Computed values

NH-terminated TiN(111) (1 ML of NH on the sites of the next N layer), surface N atom (bonded to 3 Ti, and to Si of the adsorbate; 0.2 Å above the adsorbate-free surface's top heavy atom) beside the adsorbed product of the step N-H* + SiCl4 → N-SiCl3* + HCl, at a coverage of 1.08/nm² by r2SCAN+rVV10 (remark: an idealized termination; the product may have lower forms) -> N–Ti bond length 2.12 angstrom, length of the N-Si bond to the adsorbed species 1.66 angstrom